Compound, Case, Functional, Remark, "ΔE, separated reactants → adsorbed products [eV]"
clean W(110) surface, "reaction MoCl5 → MoCl4* + Cl* at a full inhibitor layer of imidazole (bound by imidazole → C3H3N2* + ½ H2; 6.1 per nm²), less one molecule per cell,, 1.48 nm² of surface per supercell", rev-vdW-DF2//r2SCAN+rVV10, "not checked against measurements; the inhibitors move aside, over an unknown barrier", -3.05